{"compound": "Bi₂Si₃O₆(BO₃)₂", "space_group": "No. 199", "method": "r²SCAN", "V/N [Å3/atom]": 14.0}
{"compound": "AlB₂P₃O₁₂", "space_group": "No. 9", "method": "r²SCAN+rVV10", "total magnetic moment per atom [μB per atom]": 0.00}
{"compound": "Na2LiP", "space_group": "P63/mmc", "method": "the Wannier-Mott model (on r²SCAN's masses and permittivity)", "a_exc (Wannier-Mott) [Å]": 21.1, "exciton binding energy in the hydrogenic Wannier model [eV]": 0.058}
{"compound": "SrAu2SiSe4", "space_group": "I222", "method": "r²SCAN+rVV10", "enthalpy of formation [eV/atom]": -0.78}
{"compound": "Cs2HfF6", "space_group": "Fm-3m", "method": "r²SCAN", "remark": "without LO-TO splitting", "highest Γ-point phonon frequency [cm⁻¹]": 586}
{"compound": "YNbO4", "space_group": "P2/c", "method": "HSE", "ε∞": 4.27, "lowest Γ-point optical vibrational wavenumber [cm⁻¹]": 137, "maximum zone-center phonon frequency with LO-TO splitting [cm⁻¹]": 862}
{"compound": "Na₂AuSb", "space_group": "No. 63", "method": "r²SCAN, of the electrons alone, at long wavelengths", "birefringence Δn": 1.898, "optical index n": 3.729}
{"compound": "KAlSiS₄", "space_group": "No. 82", "method": "r²SCAN", "theoretical energy gap [eV]": 4.15}